First-principles data

BaMn$_3$O$_6$ in C2/m, no. 12; r2SCAN+U; magnetic moment 1.1 μB/atom
Pt$_3$AlO$_8$ in R-3m, no. 166; r2SCAN+rVV10; magnetic moment 0.1 μB/atom
Sr$_3$CoIrO$_6$ in R-3c, no. 167; r²SCAN; magnetic moment 0.4 μB/atom